First-principles data

According to rev-vdW-DF2, tantalum molybdenum selenide (TaMoSe<sub>4</sub>) (P-6m2) has a magnetization M of 0.00 μB/atom. At the r2SCAN+rVV10 level, AlCdAsSe (Pmm2) shows a modulus of elasticity in shear of 25 GPa and a modulus of elasticity in tension of 67 GPa. At the r²SCAN level, uranium iridium boride (UIr<sub>3</sub>B<sub>2</sub>) (P6/mmm) (remark: the magnetic order is undecided) shows a largest atomic magnetic moment of 2.08 μB, a magnetisation μ<sub>0M</sub> of 0.00 T, an abs((N_↑ − N_↓)/(N_↑ + N_↓)) at E<sub>F</sub> of 0.00 % and a lowest energy among non-FM spin configurations, referenced to FM of -1 meV per magnetic atom. According to r2SCAN+rVV10, scandium beryllium arsenide (ScBe<sub>3</sub>As<sub>3</sub>) (R-3) has a volume of 16.4 Å³/atom.